First-principles data

cesium indium chloride (CsInCl₂) in C2/c (same cell size and shape as CsInBr₂) was studied in HISS, where its computed band gap equals 3.74 eV.